Computed values

Formula & System & Theory & Remark & Result \\
\hline
AlCpI adsorbed on Al-terminated Ni2Al3(10-11) & - & RPBE//rev-vdW-DF2 & the same calculation in rev-vdW-DF2 missed its lab check & formation energy (against Al(s), CH4(g), HI(g) and H2(g)) 4.79 eV \\
Si & (Ge_Si–N_Si) defect complex, N↑ − N↓ equivalent to 1 μB at q = 0 and 0 μB at q = -1 & HSE06 & from an extrapolated curve; such barriers missed their lab check, and real ones can be far lower & classical capture barrier from the configuration-coordinate curves (hole capture at charge -1) 0.25 eV \\